First-principles data

Compound & Space group & Case & Method & Result & lab value \\
\hline
AsF4 & P1 & at 4.5 GPa & rVV10 & unit-cell parameter a 4.575 Å; cell parameter along the b axis 4.515 Å; c-axis length 6.377 Å; volumetric mass density 4.180 g/cm³; mean nearest-neighbour distance 1.766 Å; shortest As–neighbor distance in the first coordination shell 1.731 Å & - \\
3R-WS2 & - & under uniaxial strain of +1.2% in the [11-20] direction & rev-vdW-DF2 & unit-cell parameter a 3.177 Å; c-axis length 18.49 Å; volumetric mass density 7.588 g/cm³; mean nearest-neighbour distance 2.414 Å; shortest W–neighbor distance in the first coordination shell 2.413 Å; maximum distance from W to its first-shell neighbors 2.424 Å & unstrained WS2 (3R, R3m): a = 3.162, c = 18.5 Å, density = 7.73 g/cm³ \\